Formula & Method & Remark & Result \\
\hline
Ge0.15As0.18Se0.67 glass & r²SCAN with HSE06's shift & a learned potential made the glass; this method failed a lab check: Tauc gap, between like materials & calculated Tauc optical gap 1.769 eV \\
Al0.43Hf0.26La0.17Sc0.14O1.63 glass & r²SCAN with HSE06's shift & a learned potential made the glass & calculated Tauc optical gap 5.686 eV; index of refraction (n) for 633 nm light 1.937 \\
Hf0.69Si0.23Y0.08O1.96 glass & r²SCAN with HSE06's shift & a learned potential made the glass & calculated Tauc optical gap 5.576 eV; index of refraction (n) for 633 nm light 1.954 \\
amorphous Ta39Zr32Hf29 oxide & r²SCAN with HSE06's shift & a learned potential made the glass & calculated Tauc optical gap 4.900 eV; index of refraction (n) for 633 nm light 2.130 \\